## Ir3AlB (R-3m)
r2SCAN results
density of states within about 0.2 eV of the Fermi level: 0.571 states/eV per atom

## Sr₂IrGe (R3m, No. 160)
PBEsol results
density of states within about 0.2 eV of the Fermi level: 0.858 states/eV per atom
shear modulus (Hill average): 10.11 GPa
Young's modulus (Hill average): 27.13 GPa
elastic constant C11: 81.29 GPa
elastic constant C12: 41.68 GPa
elastic constant C13: 7.60 GPa